r²SCAN+rVV10 run on Si_Hf–V_O complex at the 180° (100) domain wall in orthorhombic Pca2_1 HfO2, tetragonal sense reversed at the wall, polar layers in step, q = 0, defect at (0, 0, 0) and (0.25, -0.25, 0.25) of the non-polar parent cell, 3-fold O, 51 Å²/defect of wall finished: distance from Si to its nearest bonded neighbor at the lowest-energy domain-wall site = 1.69 Å, Bader charge on Si at the lowest-energy domain-wall site = 1.96 e, minimum bond length at Si in the domain where the defect is lowest in energy = 1.67 Å, Bader charge on Si in the energetically favoured domain = 3.30 e